{"formula": "a-Si3N4 slab terminated by NH2 (4.3 nm⁻²) and NH (4.3 nm⁻²)", "case": "reaction [C9H21NO3Si]H* + Ru(EtCp)2 → [C9H21NO3Si]Ru(EtCp)* + EtCpH (Ru(EtCp)2 = bis(ethylcyclopentadienyl)ruthenium) at a full inhibitor layer of (3-aminopropyl)triethoxysilane (bound by APTES → SiC9H22NO3* + H*; 1.7 per nm²), A = 1.16 nm² per cell", "xc": "r²SCAN+rVV10", "remark": "a spectator ligand has slipped on or left its metal; an unconfirmed saddle; one patch of a glass that a learned potential made; the reference layer relaxed to a lower form; the slab has a lower form", "Bader atomic charge of the N atom taking part in the reaction, at the transition state [e]": -1.60, "Bader atomic charge of the H atom taking part in the reaction, at the transition state [e]": 0.03, "Bader atomic charge of the Ru atom taking part in the reaction, at the transition state [e]": 0.84, "Bader atomic charge of the C atom taking part in the reaction, at the transition state [e]": -0.13}
{"formula": "amorphous Si2N2O with 1.7 NH2, 3.4 OH and 3.4 NH per nm²", "case": "reaction N-H* + Ru(EtCp)2 → N-Ru(EtCp)* + EtCpH (Ru(EtCp)2 = bis(ethylcyclopentadienyl)ruthenium) at a full inhibitor layer of (dimethylamino)trimethylsilane (bound by SiMe3(NMe2) + H* → SiC3H9* + C2H7N; 2.5 per nm²), less one molecule per cell,, 1.18 nm² cell", "xc": "r²SCAN+rVV10", "remark": "one patch of a glass that a learned potential made; the slab has a lower form", "Bader atomic charge of the N atom taking part in the reaction, at the transition state [e]": -1.57, "Bader atomic charge of the H atom taking part in the reaction, at the transition state [e]": 0.29, "Bader atomic charge of the Ru atom taking part in the reaction, at the transition state [e]": 0.80, "Bader atomic charge of the C atom taking part in the reaction, at the transition state [e]": -0.17}
{"formula": "bare amorphous HfO2", "case": "reaction [C6H5N]H* + Ru(EtCp)2 → [C6H5N]Ru(EtCp)* + EtCpH (Ru(EtCp)2 = bis(ethylcyclopentadienyl)ruthenium) at a full inhibitor layer of aniline (bound by aniline → C6H6N* + H*; 1.7 per nm²), 1.19 nm² cell", "xc": "r²SCAN+rVV10", "remark": "one patch of a glass that a learned potential made", "Bader atomic charge of the N atom taking part in the reaction, at the transition state [e]": -1.29, "Bader atomic charge of the H atom taking part in the reaction, at the transition state [e]": 0.29, "Bader atomic charge of the Ru atom taking part in the reaction, at the transition state [e]": 0.77, "Bader atomic charge of the C atom taking part in the reaction, at the transition state [e]": -0.17}
{"formula": "clean copper (111) surface", "case": "reaction [C7H7N]H* + Ru(EtCp)2 → [C7H7N]Ru(EtCp)* + EtCpH (Ru(EtCp)2 = bis(ethylcyclopentadienyl)ruthenium) at a full inhibitor layer of p-toluidine (bound by toluidine → C7H8N* + ½ H2; 4.0 per nm²), less one molecule per cell,, A = 1.48 nm² per cell", "xc": "r²SCAN+rVV10", "remark": "a spectator ligand has slipped on or left its metal", "Bader atomic charge of the N atom taking part in the reaction, at the transition state [e]": -1.22, "Bader atomic charge of the H atom taking part in the reaction, at the transition state [e]": -0.01, "Bader atomic charge of the Ru atom taking part in the reaction, at the transition state [e]": 0.68, "Bader atomic charge of the C atom taking part in the reaction, at the transition state [e]": -0.09}
{"formula": "clean ruthenium (0001) surface", "case": "reaction C9H22NO3Si* → C9H21NO3Si + H* at a full inhibitor layer of (3-aminopropyl)triethoxysilane (bound by APTES → SiC9H22NO3* + ½ H2; 1.3 per nm²), A = 1.57 nm² per cell", "xc": "r²SCAN+rVV10", "Bader atomic charge of the N atom taking part in the reaction, at the transition state [e]": -1.08, "Bader atomic charge of the H atom taking part in the reaction, at the transition state [e]": -0.05}